Computed values

| Crystal | Symmetry | Theory | Largest local moment [Bohr magnetons] | Magnetization [T] | Energy by which FM order is favored over the best competing order [meV per magnetic atom] |
|---|---|---|---|---|---|
| InMoO4(O2) | Imm2 | r2SCAN+rVV10 | 0.32 | 0.00 | -8 |